GaAlAs2 (P-4m2) with Cd on 6.25% of the Ga sites (6.8×10²⁰ cm⁻³), ordered alloy, periodic array of neutral dopants, at the undoped r2SCAN lattice, no spin-orbit coupling / LAK on r2SCAN geometries (remark: the same calculation in HSE06 missed its lab check) / rigid-band blue shift of the absorption edge of the undoped host at the same hole density: 0.220 eV / hole optical mass from rigid-band filling of the pure host to the same carrier concentration: 0.498 m_0 / unscreened plasma frequency ħω_p (rigid-band model of the undoped host, same hole density): 1.38 eV
cubic ZnS:Al (F-43m) with Al_Zn on 3.12% of Zn sites, 8.0×10²⁰ cm⁻³, neutral dopants arranged periodically, fixed undoped r2SCAN cell, without spin-orbit interaction / HSE06 on r2SCAN geometries (remark: this method missed its lab check) / Burstein–Moss shift of the undoped host at the same electron concentration in the rigid-band approximation: 1.133 eV / optical effective mass of the undoped host in the rigid-band approximation at the same electron concentration: 0.428 m_0 / bare plasma frequency ω_p of the pristine host under rigid-band n-type doping to the same carrier density: 1.60 eV
crystalline ZnTe (F-43m) containing 6.25 Sb_Te impurities per hundred Te sites (1.1×10²¹ cm⁻³), periodic dopant array, charge state q = 0, cell fixed to the undoped r2SCAN+rVV10 lattice, no SOC / LAK on r2SCAN geometries (remark: the same calculation in HSE06 missed its lab check) / rigid-band blue shift of the absorption edge of the undoped host at the same hole density: 0.454 eV / hole optical mass from rigid-band filling of the pure host to the same carrier concentration: 0.548 m_0 / unscreened plasma frequency ħω_p (rigid-band model of the undoped host, same hole density): 1.67 eV
F-43m GaAs host with mercury incorporated at 3.12% of the gallium lattice positions (6.9×10²⁰ cm⁻³), neutral dopants arranged periodically, fixed undoped r2SCAN cell, without spin-orbit interaction / LAK on r2SCAN geometries (remark: the same calculation in HSE06 missed its lab check) / rigid-band blue shift of the absorption edge of the undoped host at the same hole density: 0.415 eV / hole optical mass from rigid-band filling of the pure host to the same carrier concentration: 0.426 m_0 / unscreened plasma frequency ħω_p (rigid-band model of the undoped host, same hole density): 1.49 eV
crystalline ZnTe (F-43m) containing 6.25 Cl_Te impurities per hundred Te sites (1.1×10²¹ cm⁻³), periodic dopant array, charge state q = 0, cell fixed to the undoped r2SCAN+rVV10 lattice, no SOC / DFT-r2SCAN (remark: the same calculation in HSE06 missed its lab check) / Burstein–Moss shift of the undoped host at the same electron concentration in the rigid-band approximation: 0.777 eV / optical effective mass of the undoped host in the rigid-band approximation at the same electron concentration: 0.283 m_0 / bare plasma frequency ω_p of the pristine host under rigid-band n-type doping to the same carrier density: 2.33 eV
F-43m CdTe host with sodium incorporated at 1.56% of the cadmium lattice positions (2.3×10²⁰ cm⁻³), periodic dopant array, charge state q = 0, cell fixed to the undoped r2SCAN+rVV10 lattice, no SOC / DFT-r2SCAN (remark: the same calculation in HSE06 missed its lab check) / increase in the optical absorption threshold energy: 0.173 eV / optical m* for p-type carriers: 0.638 m_0 / plasma energy E_p without background dielectric screening: 0.698 eV